LaTaNbIr2 (space group I-4m2)
functional: DFT (r2SCAN)
nearest neighbours (Nb–Ir): 2.58 Å
nearest neighbours (Ta–Ir): 2.58 Å
nearest neighbours (La–Ir): 3.44 Å

Sr5Ca3 (space group Cmmm)
functional: DFT (r2SCAN)
nearest neighbours (Sr–Ca): 4.11 Å
nearest neighbours (Sr–Sr): 4.18 Å

BaSr8 (space group I4/mmm)
functional: DFT (r2SCAN)
nearest neighbours (Sr–Sr): 4.30 Å
nearest neighbours (Ba–Sr): 4.38 Å

Sc4RuSb (space group P21/m)
functional: DFT (r2SCAN)
nearest neighbours (Sc–Ru): 2.65 Å
nearest neighbours (Sc–Sb): 2.93 Å

PbAs2O4 (space group P21/c)
functional: DFT (r2SCAN)
nearest neighbours (As–O): 1.74 Å
nearest neighbours (Pb–O): 2.26 Å

BaPd2In2 (space group I4/mmm)
functional: DFT (r2SCAN)
nearest neighbours (Pd–In): 2.69 Å
nearest neighbours (Ba–Pd): 3.59 Å

MgAuSb (space group F-43m)
functional: DFT (r2SCAN)
nearest neighbours (Au–Sb): 2.80 Å
nearest neighbours (Mg–Au): 2.80 Å

Rh6CuGa5 (space group Cmmm)
functional: DFT (r2SCAN)
nearest neighbours (Rh–Ga): 2.55 Å
nearest neighbours (Rh–Cu): 2.61 Å

Ca2Au9Zn2Sn (space group C222)
functional: DFT (r2SCAN)
nearest neighbours (Au–Zn): 2.69 Å
nearest neighbours (Zn–Sn): 2.69 Å
nearest neighbours (Au–Au): 2.78 Å
nearest neighbours (Ca–Au): 2.99 Å

PdPt2Ag (space group R-3m)
functional: DFT (r2SCAN)
nearest neighbours (Ag–Ag): 2.77 Å
nearest neighbours (Pd–Pd): 2.77 Å
nearest neighbours (Pt–Pt): 2.77 Å

BaTbMn2O5 (space group P4/nmm)
functional: r2SCAN+U
nearest neighbours (Mn–O): 1.94 Å
nearest neighbours (Tb–O): 2.42 Å
nearest neighbours (Ba–O): 2.79 Å

CsInO2 (space group Pna21)
functional: DFT (r2SCAN)
nearest neighbours (In–O): 2.05 Å
nearest neighbours (Cs–O): 2.98 Å

FeNi15Cu4 (space group P4/mmm)
functional: DFT (r2SCAN)
nearest neighbours (Fe–Ni): 2.47 Å
nearest neighbours (Ni–Cu): 2.47 Å
nearest neighbours (Ni–Ni): 2.47 Å

LaCmO2Cl2 (space group P4mm)
functional: DFT (r2SCAN)
nearest neighbours (Cm–O): 2.34 Å
nearest neighbours (La–O): 2.38 Å
nearest neighbours (Cm–Cl): 3.12 Å
nearest neighbours (La–Cl): 3.15 Å

La2PtCu (space group Amm2)
functional: DFT (r2SCAN)
nearest neighbours (Pt–Cu): 2.83 Å
nearest neighbours (La–Cu): 3.07 Å
nearest neighbours (La–Pt): 3.08 Å

Na2CeMnSe4 (space group P2/m)
functional: DFT (r2SCAN)
nearest neighbours (Mn–Se): 2.76 Å
nearest neighbours (Ce–Se): 2.82 Å
nearest neighbours (Na–Se): 2.97 Å